Calculations on Rb4Ag2As2SeS7 [P1] (close pair) with r2SCAN50 yield a computed maximum gap around the Fermi energy of 5.039 eV and a computed HOMO-LUMO gap of 5.039 eV.
With r²SCAN, we obtain for Al₃PAsSb [No. 20] a computed maximum gap around the Fermi energy of 1.534 eV and a computed HOMO-LUMO gap of 1.534 eV.
Calculations on Va_Al⁰ (site 2 of 3) in Al₃B₂N₅ [No. 160] (40-site supercell) with HSE06 (remark: doubtful: the moment doesn't fit the electron count, so bands are partly filled on this k-mesh) yield a computed maximum gap around the Fermi energy of 1.332 eV, a computed HOMO-LUMO gap of 0.000 eV, a total magnetic moment per cell of 1.5 μB and a maximum spin magnetic moment on a single atom of 0.632 μB.
With M06-SX, we obtain for YHOS [P21/m] a computed maximum gap around the Fermi energy of 3.889 eV and a computed HOMO-LUMO gap of 3.889 eV.
Calculations on AgCa₂O₆I [No. 146] with LC-ωPBE (remark: doubtful) yield a computed maximum gap around the Fermi energy of 8.363 eV.
Calculations on Si₂C₃ [No. 8] with HSE12 yield a computed maximum gap around the Fermi energy of 1.864 eV and a computed HOMO-LUMO gap of 1.864 eV.
Calculations on Va_Cu⁰ (site 1 of 2) in CuRbCl₃ [No. 15] (40-site supercell) with r²SCAN yield a computed maximum gap around the Fermi energy of 0.361 eV and a computed HOMO-LUMO gap of 0.361 eV.
With r²SCAN, we obtain for I_Tl⁰ in a sheet of TlLaI (24-site supercell) a computed maximum gap around the Fermi energy of 0.285 eV and a computed HOMO-LUMO gap of 0.000 eV.
Calculations on F substituting for N in SiN2 [Pa-3] (1 in 16) with PBEsol yield a computed maximum gap around the Fermi energy of 3.981 eV and a computed HOMO-LUMO gap of 3.981 eV.
With RS-DDH, we obtain for ordered W₀.₂₅Mo₀.₇₅Se₀.₇₅Te₁.₂₅ [No. 1] a computed maximum gap around the Fermi energy of 1.012 eV and a computed HOMO-LUMO gap of 1.012 eV.
With TASK, we obtain for Va_O⁰ (site 5 of 5) in gamma-PbGe₄O₉ (28-site supercell) a computed maximum gap around the Fermi energy of 3.704 eV and a computed HOMO-LUMO gap of 3.704 eV.
Calculations on O_F (site 2 of 2) in MnAg₂F₆ [No. 12] (dopant: O, 16.7%) with optPBE-vdW yield a computed maximum gap around the Fermi energy of 0.496 eV and a computed HOMO-LUMO gap of 0.050 eV.
With DD-r2SCANH, we obtain for Va_Ga⁰ (site 2 of 2) in ordered In₀.₄Ga₀.₆P [No. 119] (30-site supercell) a computed maximum gap around the Fermi energy of 0.821 eV, a computed HOMO-LUMO gap of 0.386 eV, a total magnetic moment per cell of 3 μB and a maximum spin magnetic moment on a single atom of 0.288 μB. As measured, In0.4Ga0.6P (alloy, F-43m) has an optical gap of 1.85 eV (continuous film 3-3.5 nm thick on GaP(111), ion-implanted and annealed, light absorption edge extrapolation).
Calculations on delafossite LaCuO2 [R-3m] with TASK yield a computed maximum gap around the Fermi energy of 3.265 eV and a computed HOMO-LUMO gap of 3.265 eV.
With HSE06, we obtain for ordered CdS₀.₃₇₅Se₀.₆₂₅ [No. 156] a computed maximum gap around the Fermi energy of 1.664 eV and a computed HOMO-LUMO gap of 1.664 eV.
With OFR2, we obtain for Bi_Zn in SnZnTl₂Se₄ [No. 121] (1-in-4 replacement) a computed maximum gap around the Fermi energy of 0.854 eV and a computed HOMO-LUMO gap of 0.000 eV.
With HSE06, we obtain for Sb_Bi in trirutile-type Bi₂MgO₆ (dopant: Sb, 25%) a computed maximum gap around the Fermi energy of 1.492 eV and a computed HOMO-LUMO gap of 1.492 eV. Measurements on undoped Bi2MgO6 (P42/mnm) find an optical gap of 1.61 eV (diffuse reflectance).
With vdW-DF, we obtain for GaLiO₂ [No. 122] a computed maximum gap around the Fermi energy of 3.602 eV and a computed HOMO-LUMO gap of 3.602 eV. As measured, GaLiO2 (Pna21) has a band gap of 5.2 eV.
Calculations on P substituting for V in tetragonal zircon BiVO4 [I41/amd] (25% P) with PBEsol yield a computed maximum gap around the Fermi energy of 2.697 eV and a computed HOMO-LUMO gap of 2.697 eV.
With HSE06, we obtain for ordered W₀.₅Mo₀.₅S₀.₅Te₁.₅ [No. 8] a computed maximum gap around the Fermi energy of 0.586 eV and a computed HOMO-LUMO gap of 0.586 eV.
Calculations on As_In in tetragonal InAgSe₂ (1-in-8 replacement) with HSE06 yield a computed maximum gap around the Fermi energy of 0.841 eV and a computed HOMO-LUMO gap of 0.841 eV. As measured, undoped InAgSe2 (I-42d) has a band gap of 1.18 eV.
Calculations on Cl_I (3-fold site) in Zr₆CI₁₂ [No. 148] (1-in-24 replacement) with revPBE0 (remark: doubtful) yield a computed maximum gap around the Fermi energy of 1.407 eV and a computed HOMO-LUMO gap of 1.407 eV.
With PBEsol, we obtain for Va_O⁰ (site 4 of 9) in YAM (Al₂Y₄O₉) (60-site supercell) (remark: doubtful) a computed maximum gap around the Fermi energy of 2.237 eV.
With evGW0@r2SCAN, we obtain for a neutral Se vacancy (next to 3 Hg and 1 Zn) in Cd3Hg3Zn2Se8 [Cmm2] (32-atom cell) a computed maximum gap around the Fermi energy of 1.273 eV and a computed HOMO-LUMO gap of 1.273 eV.